Rb3IrF8 (space group P63mc) was studied in r2SCAN, where its absolute value of eQV_zz/h at the iridium nucleus equals 850 MHz and its highest NQR transition frequency for Ir equals 425 MHz.
Hf2Ni3IrSi4 (space group P-4m2) was studied in r2SCAN, where its Hf-site field-gradient asymmetry parameter equals 0.06, its Ir-site Vzz equals -9.47 ×10²¹ V/m² and its Ir-site field-gradient asymmetry parameter equals 0.00.
Within r2SCAN, IrGe13Si17P (space group Pm) is found to have an Ir-site Vzz of -33.7 ×10²¹ V/m², an Ir-site field-gradient asymmetry parameter of 0.92, an absolute value of eQV_zz/h at the iridium nucleus of 665 MHz and a highest NQR transition frequency for Ir of 376 MHz.
Within r2SCAN, Zr2Mo3Ir (space group P6_3/mmc) is found to have an Ir-site Vzz of -16.2 ×10²¹ V/m², an Ir-site field-gradient asymmetry parameter of 0.00, an absolute value of eQV_zz/h at the iridium nucleus of 319 MHz and a highest NQR transition frequency for Ir of 159 MHz.
TiV2Pt (space group Ama2) was studied in r2SCAN, where its Pt-site Vzz equals 1.61 ×10²¹ V/m² and its Pt-site field-gradient asymmetry parameter equals 0.35.
Within r2SCAN, the 197Au Mössbauer spectrum of Y3AgAu2In3 (space group P-62m) is found to have a QS(Au) of 1.67 mm/s, an Au-site Vzz of 15.8 ×10²¹ V/m² and an Au-site field-gradient asymmetry parameter of 0.00.
Within r²SCAN+U+rVV10, PbFeBrCl4 (space group P-1) is found to have a hole effective mass at 15° from [11−1] of 1.9 m0, a hole effective mass at 8° from [111] of 4.7 m0 and a hole effective mass at 7° from [1−10] of 7.2 m0.
a HfSi2 contact to CdTe(001) was studied in r²SCAN with HSE06 band edges (remark: this method failed a lab check: a barrier's change between two contacts on one III–V crystal; this method failed a lab check: a barrier's change between two nitrides or other such compounds on Si or Ge), where its φBn equals 0.53 eV and its φBp equals 0.72 eV.
Within r²SCAN with HSE06 band edges, vanadium replacing Pd in Ca2PdO4 (space group Pbam) (in equilibrium with the phases into which the crystal would decompose) (remark: further charges may be stable) is found to have a formation energy E_f of the defect with charge +1 for a Fermi level at the top of the valence band of 0.19 eV and a formation energy E_f of the defect with charge 0 for a Fermi level at the top of the valence band of 1.59 eV.
Within r2SCAN, VAu (space group C2/m) (remark: The state that began with all its spins parallel has moments of quite other sizes, and lies 33 meV per spin above this order in r2SCAN, which is far less than in the model. So its spins don't follow the model, and none of these values can be relied on) is found to have an antiferromagnetic-to-paramagnetic transition temperature of 478 K.
Within r²SCAN + spin-orbit coupling, Mn3Fe2Ge3 (space group P6_3/mcm) is found to have a Mn orbital moment for magnetization along the c axis of 0.021 μ_B, a Fe orbital moment for magnetization along the c axis of 0.065 μ_B, a m_orb(Mn) for M ∥ a of 0.018 μ_B and a m_orb(Fe) for M ∥ a of 0.056 μ_B.
Fm-3m PbS(110) on Fd-3m Bi2Sn2O7(110) was studied in r²SCAN+rVV10 with HSE06 band edges (remark: this method missed its lab check), where its conduction-band edge of PbS above that of Bi2Sn2O7 equals -0.26 eV.
Within r2SCAN, the 193Ir Mössbauer spectrum of LaIrGa2Al4 (space group P4/mmm) is found to have a QS(Ir) of 1.16 mm/s, an Ir-site Vzz of 7.52 ×10²¹ V/m² and an Ir-site field-gradient asymmetry parameter of 0.00.
Sr2Co5B4 (space group Fmmm) was studied in r²SCAN + spin-orbit coupling, where its magnetocrystalline anisotropy energy per unit volume equals 0.069 MJ/m³ and its MAE equals 0.019 meV per magnetic atom.
Within G0W0 from r²SCAN, K2CuNbS4 (space group Fddd) (on the r2SCAN+rVV10 structure) is found to have a calculated minimum direct band gap of 3.66 eV.
Holes in Rb5InPb8 (space group R-3m) was studied in HSE06 + spin-orbit coupling, where its thermopower S with 1e+18 carriers/cm³ at 900 K equals -14 μV K⁻¹.
Laves phase CsBi2 was studied in HSE06, corrected for spin-orbit coupling, where its formation enthalpy equals -0.35 eV atom⁻¹.
Co5Al (space group Cmmm) was studied in r2SCAN, where its b* value equals 4 and its C*ab equals 4.
IrPS (space group P213) was studied in r2SCAN, where its Ir-site Vzz equals -5.56 ×10²¹ V/m², its Ir-site field-gradient asymmetry parameter equals 0.00, its absolute value of eQV_zz/h at the iridium nucleus equals 110 MHz and its highest NQR transition frequency for Ir equals 54.8 MHz.
Within r²SCAN+rVV10, Rb5AuH4 (space group C2/m) is found to have an Au-site Vzz of -3.74 ×10²¹ V/m², an Au-site field-gradient asymmetry parameter of 0.68, an absolute value of eQV_zz/h at the gold nucleus of 49.5 MHz and a highest NQR transition frequency for Au of 26.6 MHz.
LaCu3Fe4O12 (space group Im-3) (at 600 K) was studied in r²SCAN+U, where its median MFP of heat-carrying phonons equals 37 nm, its median phonon group velocity (heat-carrying modes) equals 3.8 km/s and its median τ of heat-carrying phonons equals 10 ps.
La4MgIn (space group C2/m) was studied in r2SCAN, where its Mg-site Vzz equals 1.18 ×10²¹ V/m², its Mg-site field-gradient asymmetry parameter equals 0.85, its absolute value of eQV_zz/h at the magnesium nucleus equals 5.70 MHz, its highest NQR transition frequency for Mg equals 1.54 MHz, its In-site Vzz equals 6.57 ×10²¹ V/m² and its In-site field-gradient asymmetry parameter equals 0.82.
Within r²SCAN+rVV10 shifted to the HSE06 gap, Cs2RhO3 (space group Cmcm) is found to have an α_dir(589 nm) of 5.9 per μm.
Within r2SCAN, Hf3NbFe2 (space group P4/mmm) is found to have a magnon band width of 370 meV and a spin-wave velocity along the fastest direction of 49 km/s.
Within r2SCAN, Li2NbO3 (space group P-1) is found to have an energy above the convex hull of 76 meV atom⁻¹, an atomization energy per atom of 5.56 eV atom⁻¹, a density of states at the Fermi energy of 0.03 per eV per atom, a band-structure Sommerfeld coefficient γ_band of 0.36 mJ/(mol K²) and a D_calc of 4.57 g/cc.
Fr2LiEuI6 (space group Fm-3m) was studied in r²SCAN+U, where its Curie point Tc equals 5.0 K, its magnetic ordering temperature in the mean-field approximation equals 7.2 K, its Curie-Weiss temperature θCW equals 7.2 K and its magnon band width equals 0.89 meV.
The W_Mo defect in MoO3 (space group Pna2_1) (in the growth that favours it most) was studied in r²SCAN with HSE06 band edges, where its midgap formation energy equals 0.07 eV.
Within r2SCAN, Sr5AgAu2 (space group I4/mcm) is found to have an electron count per formula unit in the interstitial region of 0.15.
The 197Au Mössbauer spectrum of Ba3Au4Al4 (space group I-43m) was studied in r2SCAN, where its QS(Au) equals -2.46 mm/s, its Au-site Vzz equals -23.2 ×10²¹ V/m² and its Au-site field-gradient asymmetry parameter equals 0.00.
Within r2SCAN, LaPt3AuB (space group P6/mmm) is found to have a Pt-site Vzz of -14.6 ×10²¹ V/m², a Pt-site field-gradient asymmetry parameter of 0.98, an Au-site Vzz of -25.5 ×10²¹ V/m², an Au-site field-gradient asymmetry parameter of 0.00, an absolute value of eQV_zz/h at the gold nucleus of 338 MHz and a highest NQR transition frequency for Au of 169 MHz.
V4InC2S (space group P-6m2) was studied in r2SCAN, where its universal anisotropy index (5G_V/GR + KV/KR − 6) equals 0.17.
SrIrF6 (space group R-3) was studied in GW (G0W0 from r²SCAN), where its calculated minimum direct band gap equals 3.15 eV, its Z(VBM) equals 0.68 and its Z(CBM) equals 0.67.